Calculated properties

Calculations on a surface Hf atom (bonded to 6 O, and to O of the adsorbate; 1.8 Å below the adsorbate-free surface's top heavy atom; one of 2 alike) beside reacted CF3COOH (split into C2F3O2 (on Hf) and H (on O)) on hydroxylated monoclinic HfO2(-111), with 2.3 terminal OH and 2.3 bridging OH per nm² (coverage 0.76 per nm²) with r2SCAN ΔSCF on r2SCAN+rVV10 geometries (remark: its lab check passed, but had no case like this; other products may be lower; less sure for a transition metal in a compound) yield a ΔBE(Hf 4f7/2) vs. the substrate peak of 0.16 eV, an initial-state term of ΔEB(Hf 4f7/2) relative to the substrate line of 0.08 eV and a final-state relaxation term in BE(Hf 4f7/2) − BE(substrate Hf 4f7/2) of 0.08 eV.